Computed values

| crystal | space group | case | theory | work function Φ [eV] |
|---|---|---|---|---|
| Gd₂B₃C₂ | Cmmm, #65 | (0 1 0) face, 20.5 Å slab | DFT-PBEsol | 5.3 |
| BiTeS | C2/m | (110) surface, 16.4 Å film | DFT-r2SCAN | 4.5 |